Computed values

## Zr3Hf3CN5 (Cm, no. 8)
DFT (PBE) results
density of states within about 0.4 eV of the Fermi level: 0.259 states/eV per atom

## Ti5S8 (C2/m), +2.4% biaxial strain in the (001) plane, other dimensions held
TPSS results
density of states within about 0.4 eV of the Fermi level: 0.618 states/eV per atom

## InLiO (P4/mmm)
PBEsol+U results
remark: doubtful
density of states within about 0.4 eV of the Fermi level: 0.161 states/eV per atom

## ReMo2WS8 (Pmm2, no. 25), +1.2% uniaxial deformation along [010]
DFT (PBE) results
density of states within about 0.4 eV of the Fermi level: 0.237 states/eV per atom

## Ga2B4N3P3 (Cm, no. 8)
r2SCAN meta-GGA results
density of states within about 0.4 eV of the Fermi level: 0.071 states/eV per atom

## LaSrC12 (P4/mmm, no. 123)
DFT-LDA results
density of states within about 0.4 eV of the Fermi level: 0.680 states/eV per atom

## thallium monoselenide (I4/mcm, no. 140)
r2SCAN meta-GGA results
remark: doubtful
density of states within about 0.4 eV of the Fermi level: 0.223 states/eV per atom

## SnTa3S6 (P63/mcm, no. 193), (11-20) biaxial strain, ε = -1%
DFT (PBE) results
density of states within about 0.4 eV of the Fermi level: 0.252 states/eV per atom

## ordered WNbS0.5Se3.5 (P3m1, no. 156)
DFT-LDA results
remark: doubtful
density of states within about 0.4 eV of the Fermi level: 0.386 states/eV per atom

## SrLaCuO4 (Cmmm)
r2SCAN meta-GGA results
remark: doubtful: the average over energy may be far from the value at the Fermi level itself, and can even change the other way
density of states within about 0.4 eV of the Fermi level: 0.257 states/eV per atom

## VNbTaN3 (P3m1, no. 156), at 6 GPa
revPBE results
density of states within about 0.4 eV of the Fermi level: 0.293 states/eV per atom

## BaSrRuTiO6 (P4/nmm)
DFT-LDA results
density of states within about 0.4 eV of the Fermi level: 0.364 states/eV per atom
spin polarisation near the Fermi level: 3.93 %
largest spin moment on one atom: 0.298 μB

## Mo3W5N8 (C2/m), +2.4% uniaxial strain along [001]
DFT (PBE) results
density of states within about 0.4 eV of the Fermi level: 0.465 states/eV per atom
energy relative to the unstrained cell: 12.24 meV/atom
uniaxial stress, positive in tension: 16.13 GPa

## ordered Ta0.25Nb0.75O2 (C2/m, no. 12), -2% uniaxial deformation along [100]
DFT (PBE) results
density of states within about 0.4 eV of the Fermi level: 0.480 states/eV per atom
energy relative to the unstrained cell: 2.327 meV/atom
uniaxial stress, positive in tension: -2.846 GPa

## stage-2 LiC12
DFT-LDA results
density of states within about 0.4 eV of the Fermi level: 0.128 states/eV per atom

## NiOs3Sb3As5 (Pm, no. 6), (001) biaxial strain, ε = -3%
rev-vdW-DF2 results
remark: doubtful
density of states within about 0.4 eV of the Fermi level: 0.258 states/eV per atom

## Ru3FeLa4Si4 (I-42m, no. 121), fixed La4Mn3FeSi4 cell
PW91 results
remark: doubtful
density of states within about 0.4 eV of the Fermi level: 0.736 states/eV per atom

## Ni5PtCo3Fe3 (Pm, no. 6), +2.4% [001] uniaxial strain, lateral dimensions fixed
DFT (PBEsol) results
density of states within about 0.4 eV of the Fermi level: 0.846 states/eV per atom
spin polarisation near the Fermi level: -47.57 %
largest spin moment on one atom: 2.791 μB
energy relative to the unstrained cell: 6.610 meV/atom
uniaxial stress, positive in tension: 7.973 GPa

## Ca2Si3C (R32), +2.4% uniaxial strain along [1-100]
r2SCAN meta-GGA results
density of states within about 0.4 eV of the Fermi level: 0.253 states/eV per atom

## 4Hb-TaS2 (P63/mmc)
DFT-LDA results
density of states within about 0.4 eV of the Fermi level: 0.500 states/eV per atom

## CoNi4Si10 (I4/m), +1% biaxial strain in the (001) plane
DFT-LDA results
density of states within about 0.4 eV of the Fermi level: 0.238 states/eV per atom

## SnLiSr (P63/mmc, no. 194), (0001) biaxial strain, ε = +0.5%
DFT-LDA results
remark: doubtful
density of states within about 0.4 eV of the Fermi level: 0.220 states/eV per atom

## Mo5Ti3N8 (Pmm2, no. 25), +3% uniaxial deformation along [001]
DFT (PBE) results
density of states within about 0.4 eV of the Fermi level: 0.347 states/eV per atom
energy relative to the unstrained cell: 12.66 meV/atom
uniaxial stress, positive in tension: 13.56 GPa

## HgCs2GeBr6 (P4/mmm, no. 123), (001) biaxial strain, ε = -3%
DFT (PBEsol) results
density of states within about 0.4 eV of the Fermi level: 0.082 states/eV per atom
energy relative to the unstrained cell: 12.38 meV/atom
mean in-plane stress, positive in tension: -2.098 GPa

## Hf2TaNbC4 (Imma), Imma order with 62% unlike pairs
revPBE results
density of states within about 0.4 eV of the Fermi level: 0.278 states/eV per atom

## Nb4NaO5F (P4/mmm, no. 123), (001) biaxial strain, ε = +1%
r2SCAN meta-GGA results
density of states within about 0.4 eV of the Fermi level: 0.206 states/eV per atom
energy relative to the unstrained cell: 3.693 meV/atom
mean in-plane stress, positive in tension: 4.832 GPa

## AuCu9In2 (P3m1)
DFT (PBE) results
density of states within about 0.4 eV of the Fermi level: 0.346 states/eV per atom

## Ir2NbWO8 (Pmmm, no. 47)
DFT (PBEsol) results
density of states within about 0.4 eV of the Fermi level: 0.326 states/eV per atom

## Ta5Ti3C4 (P3m1, no. 156), -3% biaxial strain parallel to (0001), zero out-of-plane strain
r2SCAN meta-GGA results
density of states within about 0.4 eV of the Fermi level: 0.551 states/eV per atom
energy relative to the unstrained cell: 45.12 meV/atom
mean in-plane stress, positive in tension: -19.12 GPa

## SnCd6AlZr10 (P-31m, no. 162)
DFT (PBEsol) results
density of states within about 0.4 eV of the Fermi level: 1.105 states/eV per atom

## orthorhombic silver(II) fluoride, -3% uniaxial deformation along [100]
LAK results
density of states within about 0.4 eV of the Fermi level: 0.523 states/eV per atom

## Ta2LiO5 (Pmmn, no. 59), fixed LiV2O5 cell
r2SCAN+rVV10 results
density of states within about 0.4 eV of the Fermi level: 0.186 states/eV per atom